Cu Σ3(110) twist GB (structure 2) containing interstitial S at site 3 and a monovacancy on the small-volume site
functional: r2SCAN
per-defect segregation energy: -0.908 eV
E_GB: 0.46 J m⁻²
grain boundary excess volume: 0.847 Å
specific resistance γ_R: 0.6087 fΩ m²

Σ5(310) Mo grain boundary with S at both interstitial site 1 and the tight substitutional site
functional: PET-MAD (a learned potential)
per-defect segregation energy: -1.93 eV
grain boundary excess volume: 1.76 Å

Σ3(111) boundary in copper, modeled in a 3-fold cell, with C occupying interstitial void 1 and both the roomy and the compressed host site vacant
functional: PET-MAD (a learned potential)
per-defect segregation energy: -0.363 eV
E_GB: 1.26 J m⁻²
grain boundary excess volume: 1.02 Å

Ru (21-30) GB (configuration 2) with a vacancy at its compressed site
functional: PET-MAD (a learned potential)
per-defect segregation energy: -0.117 eV
E_GB: 2.73 J m⁻²
grain boundary excess volume: 0.520 Å

a Σ19(116) grain boundary in Mo with C in hole 1
functional: PET-MAD (a learned potential)
per-defect segregation energy: -2.17 eV
E_GB: 0.736 J m⁻²
grain boundary excess volume: 0.283 Å

Σ11(332) GB in Mo with interstitial C (site 1) and substitutional S (open site)
functional: PET-MAD (a learned potential)
per-defect segregation energy: -1.33 eV
E_GB: -0.0365 J m⁻²
grain boundary excess volume: 1.06 Å

a (10-11) grain boundary in Ru with C in hole 2 and its roomy atom taken out, in a 2-fold cell
functional: PET-MAD (a learned potential)
per-defect segregation energy: -0.338 eV
grain boundary excess volume: 0.676 Å

(10-12) ruthenium grain boundary doped with O interstitially in void 1 and substitutionally on the loosely packed Ru site
functional: r2SCAN
per-defect segregation energy: -1.51 eV
E_GB: -1.82 J m⁻²
grain boundary excess volume: 1.19 Å
specific resistance γ_R: 0.8853 fΩ m²

Σ17(530) GB in Cu with O occupying interstitial position 1
functional: PET-MAD (a learned potential)
per-defect segregation energy: -1.18 eV
E_GB: 0.4 J m⁻²
grain boundary excess volume: 0.401 Å

a Σ13(134) grain boundary in Cu with its tight atom taken out, in a 2-fold cell
functional: PET-MAD (a learned potential)
per-defect segregation energy: -1.09 eV
E_GB: 0.938 J m⁻²
grain boundary excess volume: 0.282 Å